Calculated properties

[r2SCAN] MnPd₅Al₂ intermetallic (space group I4/mmm): Mn-site Vzz = -0.03 ×10²¹ V/m², Al-site Vzz = -0.64 ×10²¹ V/m², EFG asymmetry (Al) = 0.00, absolute value of the nuclear quadrupole coupling constant of aluminum = 2.27 MHz, highest Al NQR frequency = 0.680 MHz